Computed values

Formula; System; Theory; Remark; Result
gaseous Ru(NMe2)2⁻; anion of: bis(dimethylamido)ruthenium; ωB97M-V//ωB97X-D3(BJ); a ground state's spin is unsure; spin multiplicity of the ground state 4
gaseous CF3; -; ωB97M-V//PBE0-D3(BJ); -; ground-state spin multiplicity 2
gaseous IrBr3⁻; anion of: iridium tribromide; ωB97M-V//ωB97X-D3(BJ); a ground state's spin is unsure; spin multiplicity of the ground state 2
gaseous MoF4⁻; anion of: molybdenum tetrafluoride; ωB97M-V//ωB97X-D3(BJ); -; spin multiplicity of the ground state 4
gaseous SnHEt2⁺; cation of: diethylhydridotin; ωB97M-V//ωB97X-D3(BJ); -; spin multiplicity of the ground state 1
gaseous ReHF5; -; ωB97M-V//ωB97X-D3(BJ); -; ground-state spin multiplicity 2
gaseous Ta(OH)2; -; ωB97M-V//PBE0-D3(BJ); "spin-contaminated; a ground state's spin is unsure"; ground-state spin multiplicity 2
gaseous WCp(CO)2(NO)⁻; anion of: dicarbonyl(cyclopentadienyl)(nitrosyl)tungsten; ωB97M-V//ωB97X-D3(BJ); -; spin multiplicity of the ground state 2
gaseous Mn(OH)⁺; cation of: hydroxomanganese; ωB97M-V//ωB97X-D3(BJ); -; spin multiplicity of the ground state 6
gaseous WH2F3⁻; anion of: trifluorodihydridotungsten; ωB97M-V//ωB97X-D3(BJ); "a ground state's spin is unsure; spin-contaminated"; spin multiplicity of the ground state 1
gaseous MoCl3(OtBu)⁺; cation of: (tert-butoxo)trichloromolybdenum; ωB97M-V//ωB97X-D3(BJ); -; spin multiplicity of the ground state 2
gaseous VH⁺; cation of: vanadium monohydride; ωB97M-V//ωB97X-D3(BJ); -; spin multiplicity of the ground state 4